With r2SCAN+rVV10, we obtain for the reaction OH* → O* + H* (decomposition of an adsorbed fragment; the group's H moves to a surface N atom that is three or more bonds from its site, and its O atom bonds to a surface Al atom that is two bonds from its site) at two bonded surface atoms (Al-OH and N-H) on otherwise clean AlN(11-20) (1.07 nm² cell) (remark: this method missed its lab check on barriers) an E_a of 1.37 eV and an activation energy of the backward reaction of 0.14 eV. With r2SCAN+rVV10, we obtain for the etch step *RuOCl + *Cl → RuOCl2(g) (the Ru is an adatom, and takes Cl from the terrace) on Ru(0001) with 1.0 Cl per nm² on its terrace (1.01 nm² cell) (remark: not checked against measurements; a higher saddle may lie on the way) an E_a of 1.47 eV and a reverse barrier height referenced to the adsorbed products of 0.55 eV. Calculations on the reaction Si-H* + HfI4 → Si-I* + HfHI3 on Si(100)-(2×1), with one H on each dimer atom (1.18 nm² cell) with HSE06-D3(BJ)//r2SCAN+rVV10 (remark: r2SCAN+rVV10 missed its lab check on barriers) yield a barrier height measured from the adsorbed state of 0.89 eV and an E_TS relative to the separated reactants of 0.05 eV. With r2SCAN+rVV10, we obtain for the reaction Si-H* + Hf(NMe2)4 → Si-NMe2* + HfH(NMe2)3 (Hf(NMe2)4 = tetrakis(dimethylamido)hafnium) on H-terminated 4H-SiC(0001) (one H per surface Si atom) (0.98 nm² cell) (remark: this method missed its lab check on barriers; on the hexagonally stacked one of this polytype's two terraces) a barrier height measured from the adsorbed state of 2.00 eV and an E_TS relative to the separated reactants of 1.41 eV. With optB88-vdW//r2SCAN+rVV10, we obtain for the reaction EtOH → C2H5O* + H* (by C-H scission; EtOH = ethanol) on clean Pt(111) (1.07 nm² cell) (remark: r2SCAN+rVV10 missed its lab check on barriers; its electronic state is in doubt) a barrier height measured from the adsorbed state of 0.66 eV and an E_TS relative to the separated reactants of -0.04 eV. Calculations on the etch step (*Ge)(*GeH)(*Si)SiH + HF(g) + H2O(g) → (*Ge)(*GeH)(*Si)SiF + H2(g) + H2O(g) (HF replacing H, with H2O as the proton's relay) on 2×1-reconstructed Si0.5Ge0.5(100) surface, one H per dimer atom (at a site where one Si atom starts bonded to H at 1.49, Si at 2.36, Ge at 2.40, Ge at 2.45 Å, 1.22 nm² cell) with ωB97M-V//r2SCAN+rVV10 (remark: r2SCAN+rVV10 missed its lab check on barriers; one random arrangement of the alloy) yield a barrier height measured from the adsorbed state of 1.30 eV, a transition state energy with respect to the separated reactants of 0.57 eV, a reverse barrier height referenced to the adsorbed products of 1.95 eV and an overall barrier including desorption (largest rise from any state to a later one) of 1.30 eV. With r2SCAN+rVV10, we obtain for the reaction O-H* + HfCp(OMe)3 → O-Hf(OMe)3* + CpH (HfCp(OMe)3 = (cyclopentadienyl)trimethoxohafnium) on amorphous SiO2 with a methylated surface, used as a model of SiOCH, having 2.8 Si-CH3 and 1.4 OH per square nanometer (1.45 nm² cell) (remark: this method missed its lab check on barriers; one patch of a glass that a learned potential made; the slab may have a lower form) a barrier height measured from the adsorbed state of 1.00 eV and an E_TS relative to the separated reactants of -0.14 eV. Calculations on the reaction NH3(g) + CH3* → NH2* + CH4(g) (exchange with a surface group; the molecule's H atom bonds to the surface group's C atom, and the rest of the molecule stays on the surface) at a surface Ga atom on otherwise H-covered GaN(0001), with one Al atom in the nearest like top site that isn't bonded to the site (H on three top atoms in four, a neighbouring Ga bears H, 1.05 nm² cell) with ωB97M-V//r2SCAN+rVV10 (remark: not checked against measurements) yield a ΔE‡ (from the adsorbed state) of 1.71 eV, an E_TS relative to separated reactants of -0.32 eV and an E_b,rev referenced to the adsorbed products of 0.36 eV. With HSE06-D3(BJ)//r2SCAN+rVV10, we obtain for the reaction SiH4(g) → SiH3* + H* (dissociative adsorption) at the two atoms of one dimer (bare Si and bare Si) on clean Si(001)-(2×1) surface with one P substituted just below the reaction site (2.36 nm² cell) (remark: r2SCAN+rVV10 missed its lab check on barriers; its electronic state is in doubt) a ΔE‡ (from the adsorbed state) of 0.24 eV, an E_TS relative to separated reactants of -0.26 eV, a barrier for the reverse reaction of 2.18 eV and an overall reaction barrier, maximum energy rise from any state to a subsequent state of 0.24 eV. With RPBE//r2SCAN+rVV10, we obtain for the reaction N-Ta(NMe2)4* + NH3 → N-Ta(NH2)(NMe2)3* + HNMe2 (co-reactant's ligand exchange; following N-H* + Ta(NMe2)5 → N-Ta(NMe2)4* + HNMe2; the grafted Ta is bonded to one NH of the surface) on β-Si3N4(0001) substrate with reactive-site densities of 6.0 NH2/nm² and 6.0 NH/nm² (1.50 nm² cell) (remark: r2SCAN+rVV10 missed its lab check on barriers) a ΔE‡ (from the adsorbed state) of 1.28 eV, an E_TS relative to separated reactants of 1.36 eV, an E_b,rev referenced to the adsorbed products of 0.97 eV and an overall energy barrier including desorption (largest rise from any state to a later one) of 1.36 eV. With RPBE//r2SCAN+rVV10, we obtain for the etch step *Ni + *OH + HCl(g) → *Ni-Cl + H2O(g) (HCl turning OH into H2O; once the site has reacted with 1 HCl) on clean NiO(100) slab (1.38 nm² cell) (remark: not checked against measurements; a barrierless path may exist; no Hubbard U) a barrier height measured from the adsorbed state of 0.44 eV, a transition state energy with respect to the separated reactants of 0.42 eV and a reverse barrier height referenced to the adsorbed products of 0.25 eV. With RPBE//r2SCAN+rVV10, we obtain for the reaction Si2H6(g) → SiH3* + SiH3* (dissociative adsorption; the two halves go to the two atoms of one dimer) at whichever two nearby dimer atoms give the lowest path (bare Ge and bare Ge) on clean Ge(001)-2×1 (2.56 nm² cell) (remark: r2SCAN+rVV10 missed its lab check on barriers; a lower path may exist) a ΔE‡ (from the adsorbed state) of 0.72 eV, an E_TS relative to separated reactants of 1.11 eV, a barrier for the reverse reaction of 2.15 eV and an overall reaction barrier, maximum energy rise from any state to a subsequent state of 1.11 eV. With rev-vdW-DF2//r2SCAN+rVV10, we obtain for the reaction Si(nPr)Cl3 → Si(nPr)Cl2* + Cl* (Si(nPr)Cl3 = trichloro(propyl)silane) on TiN(100) (clean surface) (1.16 nm² cell) (remark: r2SCAN+rVV10 missed its lab check on barriers) a barrier height measured from the adsorbed state of 0.18 eV and an E_TS relative to the separated reactants of -1.45 eV. With ωB97M-V//r2SCAN+rVV10, we obtain for the reaction H2(g) + Cl* → H* + HCl(g) (exchange with a surface group; the molecule's H atom bonds to the surface group's Cl atom, and the rest of the molecule stays on the surface) at a surface Ga atom at the trench's edge on otherwise clean GaAs(001) with the β2(2×4) reconstruction (a neighbouring As bears H, 2.55 nm² cell) (remark: not checked against measurements) a ΔE‡ (from the adsorbed state) of 1.64 eV, an E_TS relative to separated reactants of 1.49 eV, an E_b,rev referenced to the adsorbed products of 0.87 eV and an overall energy barrier including desorption (largest rise from any state to a later one) of 1.64 eV. Calculations on the reaction ZnEt2 → C4H9Zn* + H* (by C-H scission; ZnEt2 = diethylzinc) on bare Mo(110) (1.12 nm² cell) with rev-vdW-DF2//r2SCAN+rVV10 (remark: r2SCAN+rVV10 missed its lab check on barriers) yield a barrier height measured from the adsorbed state of 0.26 eV and an E_TS relative to the separated reactants of -1.42 eV. Calculations on the reaction Ru(EtCp)(NC4H4) → C11H12NRu* + H* (by C-H scission; Ru(EtCp)(NC4H4) = (ethylcyclopentadienyl)(pyrrolyl)ruthenium) on bare Cu(111) (0.88 nm² cell) with RPBE//r2SCAN+rVV10 (remark: r2SCAN+rVV10 missed its lab check on barriers; a lower, reacted state exists; crowded by its periodic images) yield a barrier height measured from the adsorbed state of 2.75 eV.